First-principles data

Q: What does rev-vdW-DF2 give for H$_2$ on NH-precovered Rh(111) (7.9 NH/nm²) (1.01 nm² cell) (remark: this method missed its lab check on clean surfaces)?
A: The E$_{ads}$ (negative if bound) is -0.11 eV.